Simulation summary

Within transition-state theory on r2SCAN+rVV10 (no better than guessing on published processes), the initial uptake of Si2H6 with no inhibitor on bare Si(100), with buckled dimers (p(2×2)) versus dried amorphous SiO2, with strained, exposed Si and 1.4 free OH per nm² (precursor at 10 Pa) (remark: this method missed its lab check on sticking probabilities; first steps on ideal surfaces, not a film's selectivity; one patch of a glass that a learned potential made; the slab has a lower form; this approach missed its lab check on selectivity; uptake on dried SiO2 may be too low) is found to have a log10 of the uptake rate on bare Si over that on dried SiO2 (400 °C) of 4.4.